Ca<sub>6</sub>Mg<sub>3</sub>Ag<sub>2</sub>Au (Cmmm) was studied in DFT-PBEsol, where its mean interatomic distance between silver and its 8 nearest neighbouring atoms equals 3.136 Å.